Simulation summary

Within HSEsol, an yttrium-for-strontium substitution (Y_{Sr}) in O6Sc2SrTi in Pmn21, orthorhombic (1 in 4) is found to have a calculated widest band gap in the vicinity of the Fermi level of 2.801 eV, a calculated HOMO-LUMO gap of 2.018 eV, a total spin moment m_s of the cell of 1 Bohr magnetons and a maximum local spin moment of 0.730 Bohr magnetons. Within DFT-PBEsol, a neutral interstitial hydrogen atom (H_{i}) in Ag3C6CdKN6 in P312, trigonal (34-atom cell) (remark: doubtful: the cell isn't fully relaxed) is found to have a total spin moment m_s of the cell of 0.999 Bohr magnetons and a maximum local spin moment of 0.183 Bohr magnetons.